First-principles data

We ran GGA-PBEsol on rhombohedral AgSnP (R3m, #160) and found that its static dielectric constant is 12.4.
When tetragonal LiHg2BSe4 (I-4, #82) is calculated with r²SCAN (remark: doubtful), the static dielectric constant is 17.0.
Experimentally, unstrained Mg2SiO4 (forsterite, Pnma) has a static permittivity of 6.3 (commercial microwave dielectric ceramic). When spinel Mg2SiO4 (under biaxial strain of +2% in the (110) plane) is calculated with GGA-PBEsol, the static dielectric constant is 8.6.
We ran r2SCAN+D3(BJ) on cubic Cs2NaScH6 (Fm-3m, #225) and found that its static dielectric constant is 8.3.